First-principles data

The recoil ejection of Si(OH)2 from the surface of α-quartz SiO2(0001) with 9.7 geminal silanols per nm² (single-trajectory MD, 17.04 eV recoil of the whole Si(OH)2 group along the outward surface normal, 2 Si-O bonds to the surface, Si 1.00 Å below the highest atom, 1.44 nm² cell, 0 K, departing fragment including ligands taken along by the kicked atoms and excluding any that broke off) was studied in r²SCAN molecular dynamics (remark: may be off, as the trajectory didn't conserve energy well), where its kinetic energy of the departing fragment along the normal (at 183.05 fs) equals 0.27 eV, its kinetic energy of the departing fragment along the normal (at 254.7 fs) equals 0.30 eV and its kinetic energy of the departing fragment along the normal (at 310.47 fs) equals 0.11 eV. Within r²SCAN molecular dynamics, the recoil ejection of Ge from the surface of O-modified Ge(100) (1.6 O atoms/nm² added to the clean p(2×2) buckled-dimer surface) (kick along the outward normal to the Ge atom, which has 3 Ge-Ge and 2 Ge-O bonds to the surface and lies 0.82 Å below the highest atom, 1.28 nm² cell at 0 K, one trajectory after a recoil of 5.984 eV, the departing fragment being the kicked atoms with any ligands that hung on them, less any that have broken away) is found to have a kinetic energy of the departing fragment along the normal (at 14.63 fs) of 4.90 eV, a kinetic energy of the departing fragment along the normal (at 27.8 fs) of 3.67 eV, a kinetic energy of the departing fragment along the normal (at 45.05 fs) of 3.26 eV, a kinetic energy of the departing fragment along the normal (at 62.99 fs) of 2.60 eV, a kinetic energy of the departing fragment along the normal (at 83.99 fs) of 1.71 eV and a kinetic energy of the departing fragment along the normal (at 110.99 fs) of 0.90 eV. The recoil ejection of HfCl from the surface of rearranged form of bare monoclinic HfO2(001), then modified (added HCl: 0.9 per nm²) (outward-normal kick to the whole HfCl group incl. shared ligands, 5 Hf-O and 1 Cl-Hf bonds to the surface, Hf 1.97 Å below the highest atom, 1.06 nm² cell, 0 K, one trajectory, 18.75 eV recoil, departing fragment = kicked atoms plus ligands that stayed on them, minus any that broke away) was studied in r²SCAN molecular dynamics, where its kinetic energy of the departing fragment along the normal (at 13.3 fs) equals 17.02 eV, its kinetic energy of the departing fragment along the normal (at 26.8 fs) equals 14.63 eV, its kinetic energy of the departing fragment along the normal (at 40.3 fs) equals 12.74 eV, its kinetic energy of the departing fragment along the normal (at 55.3 fs) equals 11.28 eV, its kinetic energy of the departing fragment along the normal (at 71.8 fs) equals 9.35 eV and its kinetic energy of the departing fragment along the normal (at 91.3 fs) equals 6.45 eV. Within r²SCAN molecular dynamics, the recoil ejection of F from the surface of H-terminated Si(110) (one H per surface Si) after addition of 1.6 HF per nm² (kick along the outward normal to the F atom, which has 1 F-Si bond to the surface and is outermost, 1.25 nm² cell at 0 K, one trajectory after a recoil of 5.33 eV, the departing fragment being the kicked atoms with any ligands that hung on them, less any that have broken away) (remark: may be off, as the trajectory didn't conserve energy well) is found to have a kinetic energy of the departing fragment along the normal (at 7.59 fs) of 4.16 eV, a kinetic energy of the departing fragment along the normal (at 16.38 fs) of 2.26 eV, a kinetic energy of the departing fragment along the normal (at 31.38 fs) of 0.27 eV, a kinetic energy of the departing fragment along the normal (at 62.88 fs) of 1.04 eV, a kinetic energy of the departing fragment along the normal (at 109.38 fs) of 0.82 eV and a kinetic energy of the departing fragment along the normal (at 158.88 fs) of 0.12 eV.